Simulation summary

Crystal, Symmetry, Case, Theory, Ionization potential [eV]
(100) Pd2TeSe2S surface, "P2_1, #4", 6.1 Å film, DFT-PBEsol, 5.0